According to PBE0-D3(BJ)/SMD//B3LYP-D4, the aqueous cleavage of the Si-N bond of Si(OH)2-NH in the ring Si(OH)2NH(SiH2NH) (a cluster model of silicon nitride) by HF (3 further explicit waters, etchant at 1 mol/L, direct path with no adduct) (remark: this method missed its lab check; ωB97M-V's Si-N barriers are far below those from measured etch rates) has a ΔG‡ at 25 °C (maximum rise in G from the reactants or any prior on- or off-path minimum) of 57.8 kJ mol⁻¹ and a log10 k (Eyring, per bond, k in s⁻¹, 25 °C, 1 M etchant) of 2.7.
According to RPBE//rev-vdW-DF2, the reaction Ir(EtCp)(cod)* → Ir(cyclo[CCH2CH2CHCHCH2CH2CH])(EtCp)* + H* on Ir(111) precovered with 1.2 (EtCp) per nm² (1.61 nm² cell, cod: 1,5-cyclooctadiene) (remark: it binds differently on the clean surface) has a ΔE$_{TS}$ relative to the clean surface (gas-phase reference for both) of 0.54 eV.
According to LAK on r2SCAN geometries, an O atom (neighbours Ga at 1.87 Å (which has 4 O), Zn at 2.07 Å (3 O), Zn at 2.09 Å (4 O), Zn at 2.14 Å (5 O); 3.24 Å from the defect) at interstitial H (charge -1; as H on metal; nearest metals Zn at 1.7 Å, In at 1.8 Å, Zn at 2.9 Å, Ga at 3.2 Å and In at 3.4 Å) in amorphous InGaZnO4 (cooled at 270 K/ps) (remark: such values missed their lab check; a learned potential made the glass; usually not the lowest form at this charge; includes a lasting rearrangement of the glass) has a C_Q(¹⁷O) of 3.60 MHz and a η$_{Q}$ of 0.28.
According to PBEsol, Co on Ag's site next to a vacancy of Ag in Ag (Fm-3m) (in the lowest form on its migration path) (remark: a rival form or path lies close; this method missed its lab check) has a defect relaxation volume of -10.7 Å^3.